Within r2SCAN+U, Ba₂MnTiO₆ in R3̄m, No. 166 is found to have a nearest-neighbour Mn–O distance of 1.90 Å, a nearest-neighbour Ti–O distance of 1.94 Å and a nearest-neighbour Ba–O distance of 2.77 Å.

CaMg4Sn3 in P4/mmm was studied in r2SCAN, where its shortest Sn–Sn bond length equals 2.82 Å, its nearest-neighbour Mg–Sn distance equals 2.87 Å and its nearest-neighbour Ca–Sn distance equals 3.63 Å.

RbCoInCl₆ in C2, No. 5 was studied in r2SCAN+U+rVV10, where its nearest-neighbour Co–Cl distance equals 2.45 Å, its nearest-neighbour In–Cl distance equals 2.52 Å and its nearest-neighbour Rb–Cl distance equals 3.23 Å.

Bi₆O₈S in R3̄, No. 148 was studied in r2SCAN, where its nearest-neighbour Bi–O distance equals 2.10 Å and its nearest-neighbour Bi–S distance equals 3.04 Å.

La₃Pt₂Zn₂Ge₄ in Immm, No. 71 was studied in r2SCAN, where its nearest-neighbour Pt–Ge distance equals 2.48 Å, its nearest-neighbour Zn–Ge distance equals 2.58 Å, its nearest-neighbour La–Ge distance equals 3.24 Å and its nearest-neighbour La–Pt distance equals 3.24 Å.

NH₄MnCl₃ in P2₁/c, No. 14 was studied in r2SCAN+U+rVV10, where its nearest-neighbour N–H distance equals 1.02 Å, its nearest-neighbour H–Cl distance equals 2.29 Å and its nearest-neighbour Mn–Cl distance equals 2.52 Å.

Within r2SCAN+rVV10, Rb₂Ce₂MgS₆ in C2/m, No. 12 is found to have a nearest-neighbour Mg–S distance of 2.65 Å, a nearest-neighbour Ce–S distance of 2.72 Å and a nearest-neighbour Rb–S distance of 3.32 Å.

C6N2Se2S2Cl2 in P21/c was studied in r2SCAN+rVV10, where its nearest-neighbour C–N distance equals 1.31 Å, its shortest C–C bond length equals 1.37 Å, its nearest-neighbour C–Cl distance equals 1.72 Å, its nearest-neighbour C–S distance equals 1.73 Å and its nearest-neighbour N–Se distance equals 1.81 Å.